Fe2Co7Pt3 (Cm), -3% biaxial strain in the (001) plane, other dimensions held; DFT-PBEsol; average nearest-neighbour interatomic distance 2.390 Å; d_min(Co–first shell) 2.332 Å; largest Co–ligand distance in the first coordination shell 2.669 Å
SrNiCoSn2 (P4/nmm), using the SrNiIrSn2 cell parameters; DFT-r2SCAN; average nearest-neighbour interatomic distance 2.773 Å; average distance from the Co site to its 5 nearest neighbors 2.638 Å